HSE06 hybrid DFT run on monoclinic AmI2 (P21/c, no. 14), (001) face, film thickness 15.2 Å finished: net moment = 2.33 μB/atom
DFT (PBEsol) run on rhombohedral CsSmS2 (R-3m, no. 166), (11-20) face, film thickness 6.2 Å finished: mean distance to the nearest neighbour = 2.878 Å, distance between the film's outermost nuclei = 4.730 Å, shortest distance between two atoms = 2.647 Å
r2SCAN meta-GGA run on tetragonal Sc2NbZn (P4/mmm, no. 123), (110) face, film thickness 8.7 Å finished: surface energy = 1.31 J/m2
r2SCAN meta-GGA run on rhombohedral Sc2BiS (R-3m, no. 166), (11-20) face, film thickness 7.6 Å finished: work function = 3.79 eV
HSE06 hybrid DFT run on monoclinic La3ScN2O3 (Cm, no. 8) finished: energy of formation = -2.54 eV/atom
r²SCAN+SOC run on cubic HfGe (Fm-3m, no. 225), As dopant on a Ge site, 1/16 substitution (remark: doubtful: it includes the strain energy of another functional's geometry) finished: substitution energy = -0.98 eV
r2SCAN meta-GGA run on orthorhombic Ag10Au2AlSn3 (Pmm2, no. 25), well-separated dopants (remark: doubtful) finished: density of states within about 0.4 eV of the Fermi level = 0.264 states/eV per atom
r²SCAN+SOC run on infinite-layer SrCuO2, Na dopant on a Sr site, 1/8 substitution finished: density of states within about 0.4 eV of the Fermi level = 0.218 states/eV per atom